With r²SCAN, we obtain for tetragonal ScTa3Ru4 [P4/mmm] an average volume per atom of 15.7 A^3/atom.

Calculations on monoclinic Ba4SnTe3S12 [Pm] with PET-OMat-S (machine-learned potential) yield an E_form of -0.92 eV/atom.

With r²SCAN, we obtain for a neutral magnesium vacancy defect (site 1 of 3) in rhombohedral Mg5Ta3N8 [R-3m] (32-atom supercell) an average nearest-neighbor outward relaxation at the defect site of 0.057 Å and a maximum atomic displacement in the host lattice of 0.265 Å.

Calculations on the (110) surface of CaRhN [P4/mmm] (12.6 Å film) with r2SCAN+SOC yield a density of states within about 0.2 eV of the Fermi energy of 0.373 states/eV per atom.

Calculations on a slab cut parallel to the (100) plane of RbCaSb (ca. 11 Å thick) with HSEsol yield a computed Eg of 1.61 eV.

Calculations on a (100)-oriented orthorhombic FrGaP surface [Immm] (3.9-Å-thick slab) with r2SCAN+SOC (remark: doubtful: it includes the strain energy of another functional's geometry) yield a surface formation energy of 0.46 J/m^2.

With r²SCAN, we obtain for Ta substituting for Hf in Hf2ZrNi [P4/mmm] (1 in 16) a density of states within about 0.4 eV of the Fermi energy of 0.917 states/eV per atom.

With HSE12, we obtain for a (110)-oriented orthorhombic Cu2HgGeS2Se2 surface [Fmm2] (5.6-Å-thick slab) an electron affinity χ of 4.36 eV.

With GGA-PBEsol, we obtain for a (110)-oriented tetragonal Sc2FePt surface [P4/mmm] (4.5-Å-thick slab) a surface formation energy of 1.61 J/m^2.

With HISS, we obtain for the (010) surface of TiV2C2 [Immm] (4.0 Å film) (remark: doubtful: it includes the strain energy of another functional's geometry) a surface formation energy of 2.55 J/m^2.

Calculations on orthorhombic ordered In0.5Ga0.5P0.5Sb0.5 [I212121] with HSE yield a computed width of the largest electronic gap close to EF of 1.004 eV and a computed energy gap between occupied and unoccupied states of 1.004 eV.

With r²SCAN, we obtain for As substituting for S (next to 2 Mn and 1 Ta) in a sheet of TaMn2S6 (1 in 18) (remark: doubtful: the result may have an error that comes from the set-up or the analysis) a vacuum work function of 5.35 eV.